Relaxed structures from a DFT study of Zr on Ta's site at the ⟨100⟩ edge dislocation in Ta (Im-3m)

They can include metastable forms and reference structures, such as a clean host or a free molecule. Learned potentials proposed many of the starting structures, and made any amorphous part.

The defect in the dipole's cell (Ta407Zr), relaxed in PBEsol with the first 200 atoms held:
408
Lattice="28.0768 0 0 0.112 27.8346 2.3206 0 0 9.2825" pbc="T T T"
Ta 1.74 1.215 2.318
Ta 12.309 1.242 2.318
Ta 5.327 1.472 2.318
Ta 8.729 1.502 2.318
Ta 17.715 3.101 2.318
Ta 24.468 3.122 2.318
Ta 14.313 3.249 2.318
Ta 27.883 3.274 2.318
Ta 3.347 3.497 2.319
Ta 10.697 3.538 2.317
Ta 7.019 3.828 2.317
Ta 16.106 5.436 2.319
Ta 19.435 5.353 2.319
Ta 22.764 5.365 2.319
Ta 26.097 5.458 2.318
Ta 1.37 5.593 2.318
Ta 12.763 5.572 2.317
Ta 4.778 5.749 2.321
Ta 9.258 5.774 2.313
Ta 17.836 7.697 2.318
Ta 21.106 7.659 2.319
Ta 24.381 7.711 2.319
Ta 14.589 7.81 2.318
Ta 27.636 7.831 2.318
Ta 2.739 8.019 2.319
Ta 11.427 8.005 2.315
Ta 5.71 8.284 2.317
Ta 8.484 8.375 2.315
Ta 0.963 10.323 2.319
Ta 13.211 10.316 2.317
Ta 4.005 10.595 2.318
Ta 10.188 10.617 2.316
Ta 7.082 10.804 2.316
Ta 2.404 12.882 2.318
Ta 5.515 13.109 2.318
Ta 8.672 13.114 2.316
Ta 3.933 15.4 2.317
Ta 10.266 15.406 2.318
Ta 7.101 15.495 2.317
Ta 5.497 17.825 2.317
Ta 8.721 17.83 2.318
Ta 7.118 20.176 2.318
Ta 5.461 22.47 2.318
Ta 8.789 22.482 2.318
Ta 3.756 24.713 2.319
Ta 10.51 24.734 2.319
Ta 7.131 24.783 2.318
Ta 1.984 26.882 2.318
Ta 12.273 26.921 2.318
Ta 5.442 27.041 2.318
Ta 8.841 27.06 2.318
Ta 14.161 1.058 4.639
Ta 28.016 1.079 4.639
Ta 3.553 1.359 4.638
Ta 10.469 1.425 4.638
Ta 7.043 1.525 4.638
Ta 19.401 3.06 4.639
Ta 22.783 3.075 4.639
Ta 16.023 3.164 4.639
Ta 26.164 3.188 4.639
Ta 1.551 3.376 4.639
Ta 12.562 3.352 4.638
Ta 5.207 3.688 4.639
Ta 8.789 3.801 4.638
Ta 21.1 5.344 4.639
Ta 17.769 5.387 4.64
Ta 24.431 5.407 4.639
Ta 14.436 5.5 4.639
Ta 27.765 5.52 4.638
Ta 11.097 5.629 4.637
Ta 3.053 5.663 4.64
Ta 6.778 5.936 4.645
Ta 16.206 7.748 4.639
Ta 19.47 7.666 4.639
Ta 22.744 7.674 4.64
Ta 26.014 7.767 4.639
Ta 1.161 7.909 4.639
Ta 12.992 7.902 4.637
Ta 4.266 8.111 4.638
Ta 9.918 8.076 4.635
Ta 7.119 8.6 4.637
Ta 27.495 10.216 4.64
Ta 2.487 10.444 4.639
Ta 11.692 10.442 4.636
Ta 5.509 10.768 4.638
Ta 8.679 10.779 4.637
Ta 3.943 13.016 4.638
Ta 10.246 13.026 4.637
Ta 7.096 13.143 4.637
Ta 5.514 15.464 4.637
Ta 8.687 15.472 4.638
Ta 7.109 17.841 4.638
Ta 5.48 20.161 4.638
Ta 8.754 20.169 4.639
Ta 7.124 22.491 4.639
Ta 5.441 24.76 4.639
Ta 8.823 24.775 4.639
Ta 3.726 26.98 4.638
Ta 10.546 27.007 4.639
Ta 7.143 27.07 4.639
Ta 1.74 1.215 6.959
Ta 12.309 1.242 6.959
Ta 5.327 1.472 6.959
Ta 8.729 1.501 6.959
Ta 17.715 3.101 6.96
Ta 24.468 3.122 6.959
Ta 14.313 3.249 6.96
Ta 27.883 3.274 6.959
Ta 3.347 3.497 6.96
Ta 10.697 3.538 6.958
Ta 7.019 3.828 6.959
Ta 16.106 5.436 6.96
Ta 19.435 5.353 6.96
Ta 22.764 5.365 6.96
Ta 26.097 5.458 6.959
Ta 1.37 5.593 6.959
Ta 12.763 5.572 6.958
Ta 4.778 5.749 6.962
Ta 9.258 5.774 6.954
Ta 17.836 7.697 6.96
Ta 21.106 7.659 6.961
Ta 24.381 7.711 6.96
Ta 14.589 7.81 6.959
Ta 27.636 7.831 6.959
Ta 2.739 8.019 6.96
Ta 11.427 8.005 6.956
Ta 5.71 8.284 6.958
Ta 8.484 8.375 6.956
Ta 0.963 10.323 6.96
Ta 13.211 10.316 6.958
Ta 4.005 10.595 6.959
Ta 10.188 10.617 6.957
Ta 7.082 10.804 6.958
Ta 2.404 12.882 6.959
Ta 5.515 13.109 6.959
Ta 8.672 13.114 6.957
Ta 3.933 15.4 6.958
Ta 10.266 15.406 6.959
Ta 7.101 15.495 6.958
Ta 5.497 17.825 6.958
Ta 8.721 17.83 6.959
Ta 7.118 20.176 6.959
Ta 5.461 22.47 6.96
Ta 8.789 22.482 6.959
Ta 3.756 24.713 6.96
Ta 10.51 24.734 6.96
Ta 7.131 24.783 6.959
Ta 1.984 26.882 6.959
Ta 12.273 26.921 6.959
Ta 5.442 27.041 6.959
Ta 8.841 27.06 6.96
Ta 14.162 1.058 9.28
Ta 28.016 1.079 9.28
Ta 3.553 1.359 9.279
Ta 10.469 1.425 9.279
Ta 7.043 1.525 9.279
Ta 19.401 3.06 9.28
Ta 22.783 3.075 9.28
Ta 16.023 3.164 9.28
Ta 26.164 3.188 9.28
Ta 1.551 3.376 9.28
Ta 12.562 3.352 9.279
Ta 5.206 3.688 9.28
Ta 8.789 3.801 9.279
Ta 21.1 5.343 9.28
Ta 17.769 5.387 9.281
Ta 24.431 5.407 9.279
Ta 14.436 5.5 9.28
Ta 27.765 5.52 9.279
Ta 11.097 5.629 9.277
Ta 3.053 5.663 9.281
Ta 6.778 5.936 9.285
Ta 16.206 7.748 9.28
Ta 19.47 7.666 9.28
Ta 22.744 7.674 9.281
Ta 26.014 7.767 9.28
Ta 1.161 7.909 9.28
Ta 12.992 7.902 9.277
Ta 4.266 8.111 9.279
Ta 9.918 8.076 9.276
Ta 7.119 8.6 9.277
Ta 27.495 10.216 9.28
Ta 2.487 10.444 9.28
Ta 11.692 10.442 9.277
Ta 5.509 10.768 9.279
Ta 8.679 10.779 9.277
Ta 3.943 13.016 9.279
Ta 10.246 13.026 9.278
Ta 7.096 13.143 9.278
Ta 5.514 15.464 9.278
Ta 8.687 15.472 9.279
Ta 7.109 17.841 9.278
Ta 5.48 20.161 9.279
Ta 8.754 20.169 9.28
Ta 7.125 22.491 9.279
Ta 5.441 24.76 9.28
Ta 8.823 24.775 9.28
Ta 3.726 26.98 9.279
Ta 10.546 27.007 9.279
Ta 7.143 27.07 9.279
Ta 19.382 0.775 2.318
Ta 22.782 0.796 2.319
Ta 15.948 0.912 2.319
Ta 26.246 0.962 2.319
Ta 21.093 3.052 2.319
Ta 19.508 10.003 2.319
Ta 22.731 10.012 2.32
Ta 16.317 10.108 2.317
Ta 25.922 10.13 2.319
Ta 21.129 12.343 2.32
Ta 17.962 12.413 2.319
Ta 24.293 12.446 2.32
Ta 14.848 12.621 2.317
Ta 27.4 12.647 2.318
Ta 11.783 12.887 2.317
Ta 19.554 14.706 2.318
Ta 22.711 14.744 2.316
Ta 16.423 14.909 2.32
Ta 25.806 14.969 2.318
Ta 0.811 15.196 2.318
Ta 13.361 15.188 2.32
Ta 21.142 17.026 2.32
Ta 18 17.153 2.317
Ta 24.187 17.28 2.314
Ta 14.98 17.498 2.323
Ta 27.24 17.517 2.317
Ta 2.297 17.702 2.316
Ta 11.895 17.717 2.32
Ta 19.639 19.326 2.348
Ta 22.456 19.628 2.342
Ta 16.752 19.809 2.328
Ta 25.469 19.83 2.315
Ta 0.588 19.993 2.318
Ta 13.623 20.026 2.323
Ta 3.844 20.118 2.317
Ta 10.388 20.143 2.318
Ta 19.06 21.984 2.267
Ta 23.499 22.114 2.335
Ta 26.868 22.238 2.319
Ta 15.472 22.265 2.318
Ta 2.132 22.369 2.318
Ta 12.122 22.406 2.319
Ta 21.216 24.017 2.326
Ta 17.575 24.252 2.32
Ta 24.933 24.366 2.327
Ta 0.356 24.558 2.319
Ta 13.927 24.585 2.32
Ta 19.49 26.331 2.313
Ta 22.903 26.371 2.324
Ta 15.937 26.575 2.32
Ta 26.512 26.633 2.322
Ta 17.676 0.827 4.638
Ta 21.081 0.767 4.638
Ta 24.498 0.858 4.639
Ta 17.905 10.04 4.639
Ta 21.12 9.992 4.641
Ta 24.332 10.061 4.641
Ta 14.749 10.202 4.638
Ta 19.542 12.352 4.64
Ta 22.715 12.377 4.641
Ta 16.395 12.504 4.639
Ta 25.856 12.536 4.64
Ta 13.311 12.75 4.638
Ta 0.863 12.763 4.639
Ta 21.131 14.689 4.64
Ta 17.978 14.78 4.641
Ta 24.271 14.84 4.64
Ta 14.896 15.058 4.64
Ta 27.346 15.082 4.639
Ta 2.361 15.308 4.638
Ta 11.819 15.31 4.639
Ta 19.535 17.034 4.641
Ta 22.693 17.099 4.64
Ta 16.499 17.354 4.641
Ta 25.715 17.402 4.639
Ta 0.718 17.616 4.638
Ta 13.453 17.619 4.64
Ta 3.892 17.776 4.637
Ta 10.316 17.79 4.639
Ta 21.049 19.278 4.641
Ta 18.243 19.697 4.642
Ta 23.939 19.734 4.639
Ta 15.212 19.918 4.642
Ta 27.059 19.924 4.639
Ta 2.211 20.059 4.638
Ta 12.014 20.093 4.639
Ta 21.529 21.939 4.634
Ta 17.17 22.194 4.643
Ta 25.188 22.174 4.638
Ta 0.471 22.308 4.639
Ta 13.8 22.339 4.639
Ta 3.797 22.423 4.639
Ta 10.456 22.453 4.638
Ta 19.437 24.025 4.639
Ta 23.055 24.184 4.639
Ta 15.704 24.463 4.639
Ta 26.702 24.465 4.639
Ta 2.069 24.644 4.639
Ta 12.209 24.67 4.639
Ta 21.172 26.309 4.639
Ta 17.763 26.405 4.64
Ta 24.695 26.495 4.639
Ta 0.221 26.761 4.638
Ta 14.077 26.767 4.639
Ta 19.638 19.324 6.936
Ta 22.456 19.629 6.939
Ta 23.499 22.115 6.941
Ta 24.934 24.367 6.949
Ta 19.383 0.779 6.96
Ta 22.779 0.8 6.96
Ta 15.947 0.913 6.96
Ta 26.252 0.967 6.96
Ta 21.094 3.056 6.96
Ta 19.508 10.003 6.961
Ta 22.731 10.012 6.962
Ta 16.317 10.108 6.959
Ta 25.922 10.13 6.961
Ta 21.129 12.343 6.962
Ta 17.962 12.413 6.96
Ta 24.292 12.446 6.961
Ta 14.848 12.621 6.959
Ta 27.4 12.647 6.961
Ta 11.783 12.887 6.958
Ta 19.554 14.706 6.964
Ta 22.712 14.744 6.965
Ta 16.423 14.91 6.96
Ta 25.806 14.969 6.962
Ta 0.811 15.196 6.96
Ta 13.361 15.187 6.959
Ta 21.143 17.026 6.962
Ta 17.999 17.152 6.964
Ta 24.187 17.28 6.965
Ta 14.98 17.498 6.958
Ta 27.24 17.516 6.962
Ta 2.297 17.702 6.959
Ta 11.895 17.717 6.96
Ta 16.752 19.808 6.957
Ta 25.469 19.83 6.963
Ta 0.588 19.993 6.96
Ta 13.623 20.025 6.958
Ta 3.844 20.118 6.959
Ta 10.388 20.143 6.959
Ta 19.063 21.983 7.03
Ta 26.869 22.238 6.959
Ta 15.472 22.264 6.964
Ta 2.132 22.369 6.961
Ta 12.122 22.406 6.958
Ta 21.216 24.018 6.953
Ta 17.576 24.251 6.959
Ta 0.356 24.558 6.959
Ta 13.927 24.584 6.958
Ta 19.49 26.331 6.964
Ta 22.903 26.372 6.954
Ta 15.937 26.575 6.959
Ta 26.512 26.633 6.956
Ta 17.676 0.827 9.281
Ta 21.081 0.767 9.281
Ta 24.498 0.857 9.283
Ta 17.905 10.04 9.28
Ta 21.12 9.994 9.282
Ta 24.332 10.062 9.282
Ta 14.749 10.201 9.279
Ta 19.543 12.355 9.282
Ta 22.715 12.381 9.283
Ta 16.396 12.502 9.28
Ta 25.854 12.538 9.281
Ta 13.31 12.748 9.28
Ta 0.865 12.761 9.28
Ta 21.13 14.699 9.282
Ta 17.977 14.778 9.282
Ta 24.269 14.848 9.281
Ta 14.893 15.053 9.281
Ta 27.346 15.08 9.28
Ta 2.361 15.308 9.28
Ta 11.82 15.312 9.28
Ta 19.541 17.041 9.282
Ta 22.676 17.129 9.281
Ta 16.493 17.335 9.282
Ta 25.703 17.407 9.28
Ta 0.717 17.615 9.28
Ta 13.451 17.621 9.281
Ta 3.893 17.776 9.278
Ta 10.316 17.791 9.28
Zr 20.969 19.486 9.282
Ta 18.179 19.644 9.284
Ta 23.919 19.739 9.281
Ta 15.203 19.917 9.283
Ta 27.058 19.922 9.28
Ta 2.21 20.059 9.279
Ta 12.015 20.094 9.28
Ta 21.702 22.106 9.277
Ta 17.145 22.174 9.284
Ta 25.187 22.172 9.28
Ta 0.466 22.308 9.281
Ta 13.795 22.342 9.28
Ta 3.795 22.423 9.28
Ta 10.456 22.453 9.279
Ta 19.441 24.04 9.281
Ta 23.132 24.253 9.279
Ta 15.695 24.468 9.28
Ta 26.694 24.462 9.28
Ta 2.066 24.644 9.28
Ta 12.208 24.672 9.28
Ta 21.178 26.332 9.28
Ta 17.755 26.41 9.28
Ta 24.717 26.518 9.28
Ta 0.216 26.758 9.279
Ta 14.077 26.767 9.28

The defect in the dipole's cell (Ta407Zr), relaxed in PBEsol with the first 194 atoms held:
408
Lattice="28.0768 0 0 0.112 27.8346 2.3206 0 0 9.2825" pbc="T T T"
Ta 19.383 0.775 2.318
Ta 22.782 0.793 2.319
Ta 15.951 0.914 2.319
Ta 26.24 0.953 2.319
Ta 17.715 3.101 2.318
Ta 21.093 3.052 2.319
Ta 24.468 3.122 2.318
Ta 14.313 3.249 2.318
Ta 27.883 3.274 2.318
Ta 3.347 3.497 2.319
Ta 10.697 3.538 2.317
Ta 7.019 3.828 2.317
Ta 16.106 5.436 2.319
Ta 19.435 5.353 2.319
Ta 22.764 5.365 2.319
Ta 26.097 5.458 2.318
Ta 1.37 5.593 2.318
Ta 12.763 5.572 2.317
Ta 4.778 5.749 2.321
Ta 9.258 5.774 2.313
Ta 17.836 7.697 2.318
Ta 21.106 7.659 2.319
Ta 24.381 7.711 2.319
Ta 14.589 7.81 2.318
Ta 27.636 7.831 2.318
Ta 2.739 8.019 2.319
Ta 11.427 8.005 2.315
Ta 5.71 8.284 2.317
Ta 8.484 8.375 2.315
Ta 19.503 10.005 2.319
Ta 22.727 10.01 2.32
Ta 16.317 10.117 2.317
Ta 25.921 10.127 2.32
Ta 0.963 10.323 2.319
Ta 13.211 10.316 2.317
Ta 21.123 12.34 2.32
Ta 17.958 12.429 2.319
Ta 24.292 12.435 2.32
Ta 19.552 14.721 2.321
Ta 22.71 14.726 2.319
Ta 21.143 17.031 2.32
Ta 19.74 19.46 2.322
Ta 22.514 19.551 2.32
Ta 18.967 22.061 2.325
Ta 23.446 22.086 2.318
Ta 21.206 24.007 2.319
Ta 19.495 26.333 2.319
Ta 22.897 26.362 2.319
Ta 17.678 0.828 4.639
Ta 21.081 0.765 4.639
Ta 24.498 0.855 4.64
Ta 19.401 3.06 4.639
Ta 22.783 3.075 4.639
Ta 16.023 3.164 4.639
Ta 26.164 3.188 4.639
Ta 1.551 3.376 4.639
Ta 12.562 3.352 4.638
Ta 5.207 3.688 4.639
Ta 8.789 3.801 4.638
Ta 21.1 5.344 4.639
Ta 17.769 5.387 4.64
Ta 24.431 5.407 4.639
Ta 14.436 5.5 4.639
Ta 27.765 5.52 4.638
Ta 11.097 5.629 4.637
Ta 3.053 5.663 4.64
Ta 6.778 5.936 4.645
Ta 16.206 7.748 4.639
Ta 19.47 7.666 4.639
Ta 22.744 7.674 4.64
Ta 26.014 7.767 4.639
Ta 1.161 7.909 4.639
Ta 12.992 7.902 4.637
Ta 4.266 8.111 4.638
Ta 9.918 8.076 4.635
Ta 7.119 8.6 4.637
Ta 17.903 10.046 4.639
Ta 21.115 9.994 4.641
Ta 24.33 10.056 4.641
Ta 14.75 10.207 4.638
Ta 27.495 10.216 4.64
Ta 19.537 12.363 4.64
Ta 22.71 12.371 4.641
Ta 16.396 12.52 4.639
Ta 25.858 12.526 4.64
Ta 21.129 14.691 4.641
Ta 17.979 14.809 4.641
Ta 24.281 14.818 4.64
Ta 19.545 17.056 4.641
Ta 22.715 17.067 4.64
Ta 21.105 19.235 4.641
Ta 21.446 21.899 4.638
Ta 19.435 24.034 4.64
Ta 23.018 24.146 4.639
Ta 21.181 26.31 4.64
Ta 17.755 26.41 4.64
Ta 24.671 26.476 4.64
Ta 19.383 0.775 6.96
Ta 22.782 0.793 6.96
Ta 15.951 0.914 6.96
Ta 26.24 0.953 6.96
Ta 17.715 3.101 6.96
Ta 21.093 3.052 6.96
Ta 24.468 3.122 6.959
Ta 14.313 3.249 6.96
Ta 27.883 3.274 6.959
Ta 3.347 3.497 6.96
Ta 10.697 3.538 6.958
Ta 7.019 3.828 6.959
Ta 16.106 5.436 6.96
Ta 19.435 5.353 6.96
Ta 22.764 5.365 6.96
Ta 26.097 5.458 6.959
Ta 1.37 5.593 6.959
Ta 12.763 5.572 6.958
Ta 4.778 5.749 6.962
Ta 9.258 5.774 6.954
Ta 17.836 7.697 6.96
Ta 21.106 7.659 6.961
Ta 24.381 7.711 6.96
Ta 14.589 7.81 6.959
Ta 27.636 7.831 6.959
Ta 2.739 8.019 6.96
Ta 11.427 8.005 6.956
Ta 5.71 8.284 6.958
Ta 8.484 8.375 6.956
Ta 19.503 10.005 6.96
Ta 22.727 10.01 6.962
Ta 16.317 10.117 6.959
Ta 25.921 10.127 6.961
Ta 0.963 10.323 6.96
Ta 13.211 10.316 6.958
Ta 21.123 12.34 6.962
Ta 17.958 12.429 6.96
Ta 24.292 12.435 6.961
Ta 19.552 14.721 6.962
Ta 22.71 14.726 6.961
Ta 21.143 17.031 6.961
Ta 19.741 19.461 6.963
Ta 22.515 19.551 6.961
Ta 18.966 22.062 6.966
Ta 23.446 22.086 6.959
Ta 21.206 24.007 6.961
Ta 19.495 26.333 6.96
Ta 22.897 26.362 6.96
Ta 17.678 0.828 9.28
Ta 21.081 0.765 9.28
Ta 24.498 0.855 9.281
Ta 19.401 3.06 9.28
Ta 22.783 3.075 9.28
Ta 16.023 3.164 9.28
Ta 26.164 3.188 9.28
Ta 1.551 3.376 9.28
Ta 12.562 3.352 9.279
Ta 5.206 3.688 9.28
Ta 8.789 3.801 9.279
Ta 21.1 5.343 9.28
Ta 17.769 5.387 9.281
Ta 24.431 5.407 9.279
Ta 14.436 5.5 9.28
Ta 27.765 5.52 9.279
Ta 11.097 5.629 9.277
Ta 3.053 5.663 9.281
Ta 6.778 5.936 9.285
Ta 16.206 7.748 9.28
Ta 19.47 7.666 9.28
Ta 22.744 7.674 9.281
Ta 26.014 7.767 9.28
Ta 1.161 7.909 9.28
Ta 12.992 7.902 9.277
Ta 4.266 8.111 9.279
Ta 9.918 8.076 9.276
Ta 7.119 8.6 9.277
Ta 17.903 10.046 9.279
Ta 21.115 9.994 9.281
Ta 24.33 10.056 9.282
Ta 14.75 10.207 9.279
Ta 27.495 10.216 9.28
Ta 19.537 12.363 9.281
Ta 22.71 12.371 9.282
Ta 16.395 12.52 9.279
Ta 25.858 12.526 9.28
Ta 21.129 14.691 9.282
Ta 17.979 14.809 9.282
Ta 24.282 14.818 9.281
Ta 19.545 17.056 9.282
Ta 22.715 17.067 9.281
Ta 21.105 19.235 9.282
Ta 21.447 21.899 9.277
Ta 19.435 24.034 9.281
Ta 23.018 24.146 9.28
Ta 21.181 26.31 9.28
Ta 17.755 26.41 9.281
Ta 24.671 26.476 9.281
Ta 1.738 1.216 2.318
Ta 12.31 1.244 2.318
Ta 5.328 1.475 2.318
Ta 8.73 1.504 2.318
Ta 4.004 10.595 2.318
Ta 10.188 10.616 2.317
Ta 7.081 10.803 2.317
Ta 14.853 12.636 2.318
Ta 27.402 12.639 2.319
Ta 2.402 12.88 2.318
Ta 11.788 12.888 2.317
Ta 5.514 13.108 2.318
Ta 8.672 13.114 2.316
Ta 16.439 14.944 2.32
Ta 25.819 14.952 2.319
Ta 0.816 15.19 2.318
Ta 13.377 15.194 2.319
Ta 3.929 15.394 2.317
Ta 10.27 15.401 2.318
Ta 7.101 15.49 2.317
Ta 18.037 17.218 2.32
Ta 24.219 17.239 2.319
Ta 15.016 17.518 2.32
Ta 27.258 17.51 2.318
Ta 2.297 17.702 2.317
Ta 11.914 17.712 2.319
Ta 5.493 17.819 2.316
Ta 8.724 17.823 2.317
Ta 16.799 19.83 2.322
Ta 25.484 19.816 2.318
Ta 0.584 20.004 2.319
Ta 13.641 20.025 2.319
Ta 3.831 20.122 2.318
Ta 10.401 20.136 2.318
Ta 7.118 20.175 2.317
Ta 26.85 22.242 2.319
Ta 15.465 22.264 2.32
Ta 2.121 22.383 2.32
Ta 12.125 22.405 2.318
Ta 5.457 22.474 2.318
Ta 8.793 22.486 2.318
Ta 17.529 24.297 2.319
Ta 24.875 24.338 2.318
Ta 0.336 24.563 2.319
Ta 13.918 24.589 2.318
Ta 3.751 24.718 2.319
Ta 10.515 24.739 2.318
Ta 7.132 24.786 2.318
Ta 15.918 26.594 2.319
Ta 26.482 26.621 2.319
Ta 1.982 26.885 2.318
Ta 12.277 26.924 2.318
Ta 5.443 27.042 2.318
Ta 8.84 27.06 2.319
Ta 14.163 1.06 4.639
Ta 28.015 1.08 4.639
Ta 3.552 1.359 4.638
Ta 10.471 1.425 4.638
Ta 7.043 1.527 4.638
Ta 2.487 10.444 4.64
Ta 11.693 10.441 4.636
Ta 5.508 10.766 4.638
Ta 8.68 10.777 4.636
Ta 0.866 12.759 4.639
Ta 13.316 12.757 4.638
Ta 3.942 13.015 4.638
Ta 10.247 13.025 4.637
Ta 7.096 13.139 4.637
Ta 14.912 15.076 4.64
Ta 27.355 15.073 4.639
Ta 2.362 15.306 4.636
Ta 11.834 15.313 4.637
Ta 5.512 15.458 4.635
Ta 8.689 15.466 4.636
Ta 16.534 17.393 4.642
Ta 25.735 17.39 4.639
Ta 0.725 17.616 4.638
Ta 13.479 17.627 4.64
Ta 3.889 17.774 4.635
Ta 7.109 17.832 4.635
Ta 10.326 17.784 4.638
Ta 23.957 19.724 4.64
Ta 18.308 19.759 4.643
Ta 15.234 19.934 4.642
Ta 27.062 19.925 4.64
Ta 2.205 20.068 4.638
Ta 12.024 20.087 4.638
Ta 5.453 20.162 4.6
Ta 8.782 20.171 4.6
Ta 17.13 22.206 4.642
Ta 25.17 22.171 4.639
Ta 0.455 22.316 4.64
Ta 13.793 22.337 4.639
Ta 3.787 22.433 4.637
Ta 7.125 22.499 4.636
Ta 10.463 22.454 4.635
Ta 15.666 24.484 4.64
Ta 26.669 24.459 4.639
Ta 2.055 24.65 4.637
Ta 12.208 24.674 4.637
Ta 5.44 24.765 4.636
Ta 8.826 24.78 4.636
Ta 0.205 26.757 4.639
Ta 14.066 26.778 4.639
Ta 3.726 26.983 4.637
Ta 10.547 27.01 4.637
Ta 7.143 27.074 4.638
Ta 1.738 1.216 6.959
Ta 12.31 1.244 6.959
Ta 5.328 1.475 6.959
Ta 8.73 1.504 6.959
Ta 4.004 10.595 6.96
Ta 10.189 10.616 6.958
Ta 7.082 10.802 6.958
Ta 14.852 12.637 6.959
Ta 27.403 12.64 6.96
Ta 2.402 12.88 6.959
Ta 11.788 12.889 6.958
Ta 5.515 13.105 6.959
Ta 8.672 13.11 6.958
Ta 16.439 14.944 6.961
Ta 25.819 14.952 6.96
Ta 0.817 15.192 6.959
Ta 13.376 15.197 6.96
Ta 3.926 15.39 6.958
Ta 10.273 15.396 6.959
Ta 7.101 15.485 6.958
Ta 18.037 17.218 6.962
Ta 24.219 17.239 6.96
Ta 15.014 17.519 6.961
Ta 27.26 17.512 6.959
Ta 2.298 17.705 6.958
Ta 11.913 17.717 6.961
Ta 5.471 17.783 6.958
Ta 8.746 17.787 6.959
Ta 16.799 19.829 6.963
Ta 25.485 19.815 6.96
Ta 0.586 20.003 6.961
Ta 13.639 20.025 6.961
Ta 3.835 20.124 6.959
Ta 10.397 20.138 6.96
Zr 7.119 20.18 6.958
Ta 26.853 22.241 6.96
Ta 15.462 22.263 6.961
Ta 2.122 22.38 6.961
Ta 12.124 22.403 6.96
Ta 5.428 22.514 6.96
Ta 8.823 22.526 6.959
Ta 17.527 24.297 6.961
Ta 24.876 24.337 6.959
Ta 0.338 24.562 6.96
Ta 13.916 24.587 6.96
Ta 3.748 24.723 6.96
Ta 10.519 24.744 6.96
Ta 7.132 24.789 6.959
Ta 15.917 26.593 6.96
Ta 26.483 26.62 6.96
Ta 1.981 26.884 6.959
Ta 12.277 26.923 6.959
Ta 5.444 27.046 6.959
Ta 8.84 27.064 6.96
Ta 14.163 1.059 9.28
Ta 28.015 1.08 9.281
Ta 3.552 1.36 9.28
Ta 10.47 1.426 9.279
Ta 7.043 1.527 9.28
Ta 2.487 10.444 9.281
Ta 11.693 10.441 9.278
Ta 5.508 10.767 9.28
Ta 8.68 10.777 9.278
Ta 0.866 12.759 9.28
Ta 13.316 12.757 9.279
Ta 3.942 13.015 9.28
Ta 10.247 13.024 9.279
Ta 7.096 13.139 9.28
Ta 14.912 15.076 9.281
Ta 27.355 15.073 9.28
Ta 2.362 15.306 9.281
Ta 11.834 15.313 9.282
Ta 5.512 15.458 9.28
Ta 8.689 15.466 9.281
Ta 16.534 17.393 9.283
Ta 25.735 17.39 9.28
Ta 0.725 17.617 9.28
Ta 13.479 17.626 9.281
Ta 3.888 17.774 9.279
Ta 7.109 17.832 9.281
Ta 10.327 17.784 9.282
Ta 23.957 19.724 9.281
Ta 18.308 19.759 9.283
Ta 15.234 19.933 9.282
Ta 27.061 19.925 9.28
Ta 2.205 20.069 9.282
Ta 12.024 20.087 9.282
Ta 5.452 20.161 9.316
Ta 8.781 20.17 9.317
Ta 17.13 22.206 9.283
Ta 25.169 22.171 9.28
Ta 0.455 22.317 9.282
Ta 13.793 22.337 9.281
Ta 3.787 22.433 9.283
Ta 7.125 22.499 9.282
Ta 10.463 22.454 9.282
Ta 15.666 24.483 9.281
Ta 26.669 24.459 9.28
Ta 2.055 24.65 9.282
Ta 12.208 24.674 9.282
Ta 5.44 24.765 9.283
Ta 8.826 24.779 9.283
Ta 0.205 26.757 9.28
Ta 14.066 26.778 9.28
Ta 3.726 26.983 9.28
Ta 10.547 27.01 9.281
Ta 7.143 27.074 9.281
